Computed values

* BaCoSi (P4/nmm, tetragonal): SOGGA computed band gap E$_{g}$ 0.00 eV
* corundum-type Ti2O3 (R-3c): MS1 ΔE$_{f}$ -3.03 eV per atom; vs experiment: formation enthalpy -1520.9 kJ/mol, or -3.1526 eV/atom (β, 298 K)
* GdLa$_{3}$O (Cmmm, orthorhombic): DFT-PBEsol lattice parameter a 7.188 Å, b 7.197 Å, unit cell dimension c 5.078 Å
* Ni$_{6}$AuAg$_{3}$In$_{2}$ (P3m1, trigonal), neutral Au-on-In antisite defect ($\mathrm{Au_{In}}$) (13-fold site), 36-atom cell: DFT-HSE06 D(E) averaged from about 0.4 eV below to about 0.4 eV above E$_{F}$ 0.497 states/eV per atom